Computed values

reaction Ir(C2H4)2(acac)* → Ir(C2H4)(acac)* + C2H4* on Ir(211) precovered with 7.7 NH per nm², 1.82 nm² cell, acac: acetylacetonate
functional: harmonic transition-state theory on r2SCAN+rVV10//rev-vdW-DF2
remark: the same calculation in rev-vdW-DF2 missed its lab check on clean surfaces' barriers; the barrier may be far too high, as the path may not begin at the reactant's lowest pose; may be too fast, as any rise to the separated fragments isn't counted
lg(k$_{fwd}$/s⁻¹) at 200 °C: 5.7
lg(k$_{fwd}$/s⁻¹) at 300 °C: 7.2
lg(k$_{fwd}$/s⁻¹) at 400 °C: 8.2

HI* dissociation into H* and I* on the Si-terminated ZrSi$_2$ (021) slab, axes labelled so that c < a < b
functional: RPBE//rev-vdW-DF2
remark: not checked against measurements
reaction energy with each species adsorbed separately: -1.84 eV

tungsten (Im$\bar{3}$m), periodically ordered alloy containing 1 Rh_W per 16 W lattice sites, neutral W15Rh cell of symmetry Pm-3m, in tension along [100], other stresses relaxed
functional: RPBE
true tensile stress at 1% strain: 3.29 GPa
true tensile stress at 2.5% strain: 7.72 GPa
true tensile stress at 5% strain: 13.8 GPa
true tensile stress at 7.5% strain: 18.3 GPa
true tensile stress at 10% strain: 20.8 GPa
true tensile stress at 12.5% strain: 21.5 GPa

amorphous In-Ga-Zn oxide (In:Ga:Zn = 2:1:3), O atom (neighbours Zn at 1.97 Å (which has 4 O), In at 2.14 Å (5 O), Zn at 2.20 Å (4 O), In at 2.29 Å (6 O)), defect-free, quenched sample 4
functional: r2SCAN ΔSCF
remark: not checked against measurements; a learned potential made the glass
XPS chemical shift ΔE$_b$ of the O 1s level relative to its mean in the defect-free film: -0.47 eV

CH$_3$CH(CH)N* → CH$_3$C(CH)N* + H* on Co/Si-terminated CoSi$_2$(110)
functional: harmonic transition-state theory on RPBE//rev-vdW-DF2
lg(k$_{fwd}$/s⁻¹) at 200 °C: 7.5
lg(k$_{fwd}$/s⁻¹) at 300 °C: 8.5
lg(k$_{fwd}$/s⁻¹) at 400 °C: 9.3
log10 of the reverse rate coefficient in s⁻¹ per surface site at 300 °C, for unit coverages of the reacting species: 6.9

wurtzite gallium nitride, zinc interstitial, neutral, 1e20 defects/cm³, averaged over directions
functional: PBEsol (partly with r2SCAN force constants) + T-matrix and Boltzmann transport
remark: the same calculation in r2SCAN missed its lab check
lattice thermal conductivity at 300 K with defect scattering from force-constant changes only (defect mass neglected): 109 W/(m·K)

β-Ga2O3 (C2/m) with V on 8.33% of the Ga sites (3.2×10²¹ cm⁻³), periodic array of neutral dopants, site beside 6 O, at the undoped r2SCAN lattice, no spin-orbit coupling
functional: r²SCAN
remark: not checked against measurements; other states lie between the host-like edges
theoretical change in E$_g$ with doping (host-like valence edge to host-like conduction edge): 0.258 eV

diamond cubic silicon, complex formed by a sulfur substitutional and a zinc substitutional, charge +1, spin 1/2, about Cs symmetry, nucleus: Zn with 3 Si at 2.34 to 2.41 Å and 1 S at 2.59 Å, part of the defect, 2.41 Å from the atom with the most spin
functional: PBEsol on HSE06 geometries
remark: probably depends on the cell's size
spin density integrated over the atom's Voronoi cell: 0.075 electrons

reaction Ti(N(CH3)2)2(Cp)* → Ti(N(CH3)2)(Cp)* + N(CH3)2* on Si/Ti-terminated C54-TiSi2(131) (axes a < b < c)
functional: RPBE//rev-vdW-DF2
remark: no saddle was found on the path
top of the proposed energy profile, referenced to the adsorbed reactant: 0.01 eV

beta-Ga2O3 (C2/m), Ca on Ga's site next to Fe on Ga's site, charge -1, spin 5/2, on the Ga site with 6 O at a mean 2.00 Å and the Ga site with 6 O at a mean 2.00 Å, about C1 symmetry, nucleus: O with 3 Ga at 1.85 to 2.11 Å and 1 Fe at 2.08 Å, 2.08 Å from the atom with the most spin
functional: HSE06
Fermi contact hyperfine coupling a$_{iso}$ of ¹⁷O: -9.72 MHz
anisotropic ¹⁷O hyperfine coupling constant b (A∥ = a + 2b): -2.95 MHz
oxygen-17 quadrupole coupling constant (QCC): -2.88 MHz
η$_Q$: 0.44
spin density integrated over the atom's Voronoi cell: 0.080 electrons
l = 0 projected spin population in the atom's PAW sphere: 0.006 electrons

amorphous mixed oxide of indium, gallium and zinc in the atomic proportions 1:3:2, H that isn't a hydroxyl's at an O vacancy holding one H (charge 0; with one electron trapped on metals)
functional: HSE06 on r2SCAN geometries
remark: not checked against measurements; a learned potential made the glass; such forms are almost never the stable ones; some sites may ionize in a larger cell; some sites have a separate and much higher structure than the next lower charge's
¹H A$_{iso}$, averaged over the 7 sites where it is bonded to 1 Ga and 1 Zn: 68 MHz
¹H A$_{iso}$, averaged over the 3 sites where it is bonded to 1 In and 1 Ga: 97 MHz

amorphous gallium zinc oxide with an atomic Ga:Zn ratio of 1:2, Zn atom (neighbours O at 1.92, 1.95, 2.04 and 2.23 Å; nearest metal Zn at 2.87 Å; 5.14 Å from the defect) at an O vacancy holding one H (charge 0; as H on metal; the missing O was bonded to 1 Ga and 3 Zn; nearest metals Ga at 1.7 Å, Zn at 2.0 Å, Zn at 2.8 Å, Zn at 3.1 Å and Ga at 3.5 Å)
functional: LAK on r2SCAN geometries
remark: a learned potential made the glass; the structure isn't a minimum in HSE06; it may ionize in a larger cell; this form is never the stable one in HSE06
site-projected s spin magnetisation (PAW sphere): 0.007 electrons
atomic p spin population (PAW sphere): 0.006 electrons
l = 2 spin population in the atom's PAW augmentation sphere: 0.005 electrons

amorphous In-Ga-Zn oxide (In:Ga:Zn = 1:3:6), O atom (neighbours Ga at 1.83 Å (which has 4 O), Ga at 1.83 Å (4 O), Zn at 1.95 Å (4 O)), defect-free, quenched sample 5, 1 eV broadening, energy scale calibrated to ZnO's measured peak
functional: r2SCAN with half a core hole
remark: such values missed their lab check; a learned potential made the glass
O K-edge absorption onset at a cross section of 0.25 Mb: 532.87 eV
absorption-weighted mean photon energy ⟨E⟩ at the O K edge from 528 to 548 eV: 539.42 eV
O K-edge XAS peak position (1st of 2 peaks): 537.2 eV
photon energy of O K-edge absorption peak 2 of 2: 544.6 eV

(V_S + 2F) defect near the interface of amorphous HfO$_2$ with a MoS$_2$ monolayer, 1.5 Å into the monolayer MoS2 from interface 1
functional: HISS
remark: one site in one model; not checked against measurements
passivation reaction energy (exothermic negative), exchanging atoms with F$_2$ gas molecules, Fermi level at mid-gap of monolayer MoS$_2$: -7.01 eV
passivation reaction energy (negative if exothermic) from 2 HF, releasing H2 (Fermi level at mid-gap of monolayer MoS2): -0.93 eV

CH$_3$CH(CH$_3$)CH$_3$* → CH$_3$CH(CH$_2$)CH$_3$* + H* on Al/Ru-terminated RuAl(110)
functional: rev-vdW-DF2
TS C···H distance (bond cleavage): 1.58 angstrom
transition-state imaginary-mode wavenumber with immobile slab atoms, sign dropped: 925 cm^-1
transition-state net Bader charge of the adsorbate: -0.20 e
zero-point energy correction to the forward activation energy: -0.15 eV

gaseous SiCl2(NH2), name: amidodichlorosilicon
functional: binary-encounter-Bethe (BEB) theory on G0W0 levels//ωB97X-D3(BJ)
remark: not checked against measurements
⟨σ$_{ion}$ v⟩ for Maxwellian electrons at kT_e = 2 eV: 3.6e-16 m³/s
⟨σ$_{ion}$ v⟩ for Maxwellian electrons at kT_e = 3 eV: 2.8e-15 m³/s
⟨σ$_{ion}$ v⟩ for Maxwellian electrons at kT_e = 5 eV: 1.8e-14 m³/s
⟨σ$_{ion}$ v⟩ for Maxwellian electrons at kT_e = 10 eV: 9.2e-14 m³/s

intermediate that forms as the OH⁻ ion splits the Si–O bond of an aqueous Si(OH)F$_2$-OSiH$_3$ cluster used to model SiO$_2$, no further explicit waters, etchant at 1 mol/L, associative path; at this point: adduct
functional: ωB97M-V/SMD//B3LYP-D4
Wiberg bond index (WBI) for the Si-O bond to the departing group: 0.65
q$_{IAO}$(central Si): 1.95 e
IAO atomic charge on the departing O atom: -1.03 e

gas-phase protolysis Ti(N(CH3)2)2Cl2 + HI → Ti(N(CH3)2)2ClI + HCl
functional: PBE0-D3(BJ)//ωB97X-D3(BJ)
remark: the same calculation in ωB97M-V missed its lab check on activation energies
enthalpic barrier at 298 K from infinitely separated reactants along the singlet reaction path: 24.8 kJ mol⁻¹

initially clean Al(110) surface with Cl at a coverage of 1.1 × 10¹⁴ cm⁻², recoil ejection of Cl from the surface, kick along the outward normal to the Cl atom, which has 1 Cl-Al bond to the surface and is outermost, 0.90 nm² cell at 0 K, one trajectory after a recoil of 4.867 eV
functional: r2SCAN molecular dynamics
remark: the fragment may still share charge with the slab where its flight was stopped
normal kinetic energy of the Cl atom at 10.24 fs: 4.10 eV
normal kinetic energy of the Cl atom at 22.39 fs: 3.04 eV
normal kinetic energy of the Cl atom at 36.6 fs: 2.19 eV
normal kinetic energy of the Cl atom at 50.4 fs: 1.66 eV
normal kinetic energy of the Cl atom at 69.62 fs: 1.21 eV
normal kinetic energy of the Cl atom at 91.81 fs: 0.95 eV

hydroxyl-covered monoclinic ZrO$_2$($\bar{1}$11) with a bridging OH density of 4.5 × 10¹⁴ cm⁻², surface Zr atom (bonded to 6 O, and to C of the adsorbate; 1.6 Å below the adsorbate-free surface's top heavy atom) beside intact adsorbed hexafluorobutadiene, coverage 0.75 per nm²
functional: r2SCAN ΔSCF on r2SCAN+rVV10 geometries
remark: its lab check passed, but had no case like this; less sure for a transition metal in a compound
Zr 3d5/2 core-level shift with respect to the substrate line: -0.46 eV
Zr 3d5/2 initial-state shift vs. the substrate line: -0.49 eV
Zr 3d5/2 final-state shift vs. the substrate line: 0.03 eV

H_fcc/Ru(0001) at θ_H = 1, N atom (in C16H40N4Ta, which has no bond to the surface; bonded to C and Ta) of reacted Ta(NtBu)(NEt2)3 (turned into C16H40N4Ta (with H from the slab, with no bond to the surface)), coverage 0.63 per nm²
functional: RPBE ΔSCF on r2SCAN+rVV10 geometries
remark: its lab check passed, but had no case like this; other products may be lower; the hole is probably overscreened in this small cell; a charge-transfer final state, so the main line may lie higher
N 1s BE (vs. E$_F$, one-point calibration to experiment): 397.95 eV

clean Cu$_2$O(111), O atom (in C2F3O2; bonded to C; accepting an H bond from O) of reacted CF3COOH (split into C2F3O2 (on Cu) and H (on O)), coverage 0.81 per nm²
functional: PBEsol ΔSCF on r2SCAN+rVV10 geometries
remark: not checked against measurements; another termination may be more stable; the surface is metastable, as it has a lower form; includes a rearrangement of the slab; other products may be lower; less sure, as electrons probably drifted into a level that the hole pulls down
O 1s binding energy minus that of O bonded to C in gaseous CF$_3$COOH: -2.40 eV

elementary step MoI$_4$* → MoI$_3$* + I* on β-Mo$_2$N(001) (Mo/N termination)
functional: harmonic transition-state theory on r2SCAN+rVV10//rev-vdW-DF2
remark: the same calculation in rev-vdW-DF2 missed its lab check on barriers; the program warned about an electronic state; it probably has a faster way to split; no saddle, as the path falls straight to the products; a reactant or product has no intact minimum; further bonds break past the saddle
log10 of the reverse rate coefficient in s⁻¹ per surface site at 300 °C, for unit coverages of the reacting species: 10.5

unsaturated bond on a Si atom bonded to three other Si atoms, close to the interface of HfO$_2$ on Si(001), 0.7 Å into the Si from interface 2, the lower (001) face of Si against HfO2, total charge 0, reaction: Si• + H2 → Si-H + H
functional: HSE06
remark: one path at one site in one model; the bonds that change differ from those named; this method missed its lab check
E(separated products) − E(separated reactants): 1.11 eV

amorphous indium gallium oxide with an atomic In:Ga ratio of 1:5, O atom (neighbours Ga at 1.85 Å (which has 4 O), Ga at 1.96 Å (4 O), Ga at 1.97 Å (4 O); 1.74 Å from the defect) at an O vacancy with one H 3.0 Å away (charge 0; as H on metal; the missing O was bonded to 3 Ga; the metals nearest to the vacant site are Ga at 1.6 Å, Ga at 1.8 Å, Ga at 2.2 Å, Ga at 3.5 Å and Ga at 3.5 Å)
functional: LAK on r2SCAN geometries
remark: a learned potential made the glass; this form is never the stable one in HSE06
site-projected s spin magnetisation (PAW sphere): 0.011 electrons
atomic p spin population (PAW sphere): 0.062 electrons

Rh(CH$_2$CHCH$_2$)$_3$* → Rh(CH$_2$CHCH$_2$)$_2$(CH$_2$CHCH)* + H* on Rh(111) already carrying 7.6 × 10¹⁴ CO/cm², 1.57 nm² cell
functional: harmonic transition-state theory on optB88-vdW//rev-vdW-DF2
remark: the same calculation in rev-vdW-DF2 missed its lab check on clean surfaces' barriers; any barrier to entering the layer is left out; may be too fast, as any rise to the separated fragments isn't counted
base-10 logarithm of the reaction probability per incident gas molecule at 300 °C, if not blocked by the layer: 0.0

Hf on Ru's site in amorphous Ru50Ti50, mean over sites
functional: PBEsol on r2SCAN geometries
remark: not checked against measurements; a learned potential made the glass
formation energy of the substitutional atom, bulk Hf and Ru references: 0.54 eV

Q³ α-cristobalite SiO$_2$(101) surface (4.9 SiOH nm⁻²), band of the symmetric Si-C stretch of CH3 bonded to Si (mixed with the symmetric Si-O stretch of O bonded to two Si; one mode per cell) at the reacting site before the step O-SiMe3* + SiH2Cl2 → O-SiH2Cl* + SiMe3Cl (earlier: SiMe3(NMe2) binds at O-H and loses NMe2 as HNMe2), 1.6 nm² cell
functional: PBEsol
remark: not checked against measurements; less sure, as it couples to atoms that were held; rough, from few k-points
I$_{IR}$ per cell (in-plane, x + y): 1.1 km/mol

adsorbed Ti atom on suspended monolayer SnSe with the puckered, black-phosphorus-like structure
functional: r2SCAN+rVV10
remark: the same atoms are lower as another defect; an unsure charge correction; such values missed their lab check
transition level ε(+1/+2) measured from the VBM: 0.29 eV
transition level ε(+1/+2) measured down from the CBM: 1.10 eV
(+2/+1) charge transition level relative to the vacuum level: -4.37 eV
transition level ε(−2/−1) measured from the VBM: 1.45 eV
transition level ε(−2/−1) measured down from the CBM: -0.06 eV
(-1/-2) charge transition level relative to the vacuum level: -3.21 eV

superlattice of alternating (001) layers of perovskite SrTiO$_3$ and SrZrO$_3$, 3 and 1 cation planes in turn, stress-free, space group Pc, pseudocubic axes a ≤ b
functional: PBEsol on r2SCAN+rVV10 geometries
remark: not checked against measurements; its symmetry isn't settled
⟨Z*$_{aa}$⟩ of Zr: 6.06 e
average Zr Born charge Z* parallel to b: 6.06 e
⟨Z*$_{cc}$⟩ of Zr: 6.89 e
⟨Z*$_{aa}$⟩ of O: -2.98 e
average O Born charge Z* parallel to b: -2.98 e
⟨Z*$_{cc}$⟩ of O: -3.10 e

solid V(C13H19)2 (C13H19 has SMILES C=C(C)[CH-]C1=CCC2CC1C2(C)C), molecular crystal, space group P212121, 8 formula units per primitive cell
functional: r2SCAN+rVV10//rev-vdW-DF2
remark: the same calculation in rev-vdW-DF2 missed its lab check on differences between like compounds
sublimation energy at 0 K without ZPE: 139.9 kJ mol⁻¹
approximate solid-to-gas enthalpy change at 298 K (static energy change − 2RT): 134.9 kJ mol⁻¹

zircon-type hafnium silicate, complex formed by a substitutional fluorine impurity at the oxygen site and a substitutional phosphorus impurity at the silicon site, charge +1, spin 1/2, about Cs symmetry, nucleus: F with 2 Hf at 2.08 to 2.22 Å and 1 O at 2.38 Å, part of the defect, 2.62 Å from the atom with the most spin
functional: DD-PBE0 on HSE06 geometries
remark: this charge is never the stable one
Fermi contact hyperfine constant for ¹⁹F: 0.21 MHz
¹⁹F axial hyperfine parameter (A∥ − a$_{iso}$)/2: 2.07 MHz
spin density integrated over the atom's Voronoi cell: 0.000 electrons